Computed values

amorphous HfO₂ with 6.7 OH per 100 Å², then with 0.8 OH per 100 Å² replaced by Cl, recoil ejection of HfCl from the surface, center-of-mass impulse on HfCl along the outward normal, with its Hf atom 2.19 Å below the highest atom and 6 Hf-O bonds to the substrate, cell area 1.19 nm², T = 0 K by r2SCAN+rVV10 on r2SCAN geometries (remark: not checked against measurements; a learned potential made the glass) => rigid separation energy of neutral HfCl from the surface (no atoms relaxed) 21.17 eV